Calculated properties

* AlN, H interstitial adjacent to substitutional Hf on the Al site, charge -1, spin 1/2, about C1 symmetry, nucleus: Al with 4 N at 1.87 to 1.90 Å, 5.25 Å from the atom with the most spin: r²SCAN on HSE06 geometries e²qQ/h of ²⁷Al 2.23 MHz, net spin within the atom's Voronoi cell 0.009 electrons
* sapphire (Al₂O₃), substitutional Ca on the Al site, charge +2, spin 3/2, about C3 symmetry, nucleus: Al with 6 O at 1.82 to 1.99 Å, 3.25 Å from the atom with the most spin, mean of 3 alike: hybrid DFT (HSE06) (remark: the ground state is unsure) e²qQ/h of ²⁷Al 2.73 MHz, η_Q 0.70, net spin within the atom's Voronoi cell -0.002 electrons, s contribution to the site's PAW-sphere spin magnetisation -0.001 electrons, spin-up minus spin-down p occupation in the atom's PAW sphere -0.002 electrons